Simulation summary

Compound	Space group	System	Method	Outward relaxation of surface Mn atoms relative to the slab center [angstrom]
MnPtF<sub>6</sub>(0001)	R-3	top layer a half layer of Mn, then 3 F	r²SCAN+U	-1.87